First-principles data

AuB [P-3m1, No. 164] | RPA@r²SCAN | formation energy 0.48 eV/atom
CrCuCoS4 [P222, No. 16] | BEEF-vdW | mean density of states in a window of roughly ±0.4 eV centred on EF 0.467 states/eV per atom | DOS spin polarization near EF -73.51 % | highest Gamma-point phonon wavenumber of the calculated cell 458.6 1/cm | largest on-site spin moment 1.638 μ_B
AlZn3O4 [I-42m, No. 121] | SG4 | mean density of states in a window of roughly ±0.2 eV centred on EF 0.104 states/eV per atom
InAsO4 [I41/amd] | MS2 | formation energy -1.52 eV/atom [measured: InAsO4 (phase not stated): formation enthalpy -233.8 kcal/mol (298 K)]